First-principles data

PW6B95-D3(BJ)//ωB97X-D3(BJ) predicts that the gas-phase protolysis Ti(CH3)2Cp2 + HCOOH → Ti(HCOO)(CH3)2Cp + CpH (remark: the same calculation in ωB97M-V missed its lab check on transition metals' reaction enthalpies) has a reaction enthalpy at 298 K of 10.0 kJ/mol.
ωB97M-V//ωB97X-D3(BJ) predicts that the bimolecular oxidative-addition reaction between Mo(CO)₅(g) and HBr(g) producing MoHBr(CO)₅(g) (remark: this method missed its lab check on transition metals' reaction enthalpies; the path may end in a higher isomer of the product) has a reaction enthalpy at 298 K of -104.1 kJ/mol, a Gibbs energy of reaction at 100 °C and 1 bar of -53.0 kJ/mol, a Gibbs energy of reaction at 200 °C and 1 bar of -39.0 kJ/mol, a Gibbs energy of reaction at 300 °C and 1 bar of -25.0 kJ/mol and a Gibbs energy of reaction at 400 °C and 1 bar of -11.1 kJ/mol.
PBE0-D3(BJ)//ωB97X-D3(BJ) predicts that the protonolysis reaction MoOF₄(g) + H₂O₂(g) → MoO(OOH)F₃(g) + HF(g) (remark: the same calculation in ωB97M-V missed its lab check on transition metals' reaction enthalpies) has a reaction enthalpy at 298 K of 6.2 kJ/mol.
PW6B95-D3(BJ)//ωB97X-D3(BJ) gives the insertion reaction Ti(CH₃)Cl₃ + SiCl₂ → Ti(SiCl₃)(CH₃)Cl₂ in the gas phase (remark: the same calculation in ωB97M-V missed its lab check on transition metals' reaction enthalpies) a reaction enthalpy at 298 K of -55.6 kJ/mol.
r2SCAN-D4//ωB97X-D3(BJ) gives the protonolysis reaction WBr₃Cl₂(g) + HCl(g) → WBr₂Cl₃(g) + HBr(g) (remark: the same calculation in ωB97M-V missed its lab check on transition metals' reaction enthalpies; strong spin-orbit coupling is left out) a reaction enthalpy at 298 K of 0.9 kJ/mol.
r2SCAN-D4//ωB97X-D3(BJ) gives the gas-phase ligand exchange Mo(CH2CHCH2)Cp(CO)2 + Al(C2H5)3 → Mo(C2H5)Cp(CO)2 + Al(CH2CHCH2)(C2H5)2 (remark: not checked against measurements) a reaction enthalpy at 298 K of 79.4 kJ/mol.
ωB97M-V//ωB97X-D3(BJ) predicts that the metathesis reaction ScHBr₂ + SiH₄ → ScH₂Br + SiH₃Br in the gas phase (remark: not checked against measurements) has a reaction enthalpy at 298 K of 139.2 kJ/mol, a Gibbs energy of reaction at 100 °C and 1 bar of 133.8 kJ/mol, a Gibbs energy of reaction at 200 °C and 1 bar of 131.8 kJ/mol, a Gibbs energy of reaction at 300 °C and 1 bar of 129.7 kJ/mol and a Gibbs energy of reaction at 400 °C and 1 bar of 127.5 kJ/mol.
PW6B95-D3(BJ)//ωB97X-D3(BJ) gives the gas-phase protolysis Sc(N(CH3)2)3 + N2H4 → Sc(N(CH3)2)2(NH2NH) + HN(CH3)2 (remark: the same calculation in ωB97M-V missed its lab check on transition metals' reaction enthalpies) a reaction enthalpy at 298 K of -50.6 kJ/mol.
ωB97M-V//ωB97X-D3(BJ) predicts that the gas-phase silylation Hf(N(CH3)2)3Cp + Si2H6 → Hf(N(CH3)2)2(SiH3)Cp + SiH3N(CH3)2 (remark: not checked against measurements) has a reaction enthalpy at 298 K of 22.5 kJ/mol, a Gibbs energy of reaction at 100 °C and 1 bar of 14.9 kJ/mol, a Gibbs energy of reaction at 200 °C and 1 bar of 13.0 kJ/mol, a Gibbs energy of reaction at 300 °C and 1 bar of 11.1 kJ/mol and a Gibbs energy of reaction at 400 °C and 1 bar of 9.2 kJ/mol.
CCSD(T)//ωB97X-D3(BJ) gives the gas-phase protolysis PtCl2(CO)2 + CH3C(O)OH → Pt(CH3C(O)O)Cl(CO)2 + HCl (remark: the same calculation in ωB97M-V missed its lab check on transition metals' reaction enthalpies; a species has a lower, rearranged form) a reaction enthalpy at 298 K of 63.1 kJ/mol.
PW6B95-D3(BJ)//ωB97X-D3(BJ) gives the metathesis reaction Ta(CH₃)₃I₂ + Al(CH₃)₃ → Ta(CH₃)₄I + Al(CH₃)₂I in the gas phase (remark: not checked against measurements) a reaction enthalpy at 298 K of 12.6 kJ/mol.
ωB97M-V//ωB97X-D3(BJ) gives the gas-phase reaction Mo(cyclo[CH2CHCHCHCHCHCH])(CO)2 + Si(OH)(CH3)(OSiH3)2 → MoH(cyclo[CH2CHCHCHCHCHCH])(OSi(CH3)(OSiH3)2)(CO)2 (second reactant: a molecular model of a silanol beside a methyl; surface modeled: a low-k organosilicate) (remark: not checked against measurements; the path may end in a higher isomer of the product) a reaction enthalpy at 298 K of -89.0 kJ/mol, a Gibbs energy of reaction at 100 °C and 1 bar of -8.4 kJ/mol, a Gibbs energy of reaction at 200 °C and 1 bar of 14.3 kJ/mol, a Gibbs energy of reaction at 300 °C and 1 bar of 36.9 kJ/mol and a Gibbs energy of reaction at 400 °C and 1 bar of 59.6 kJ/mol.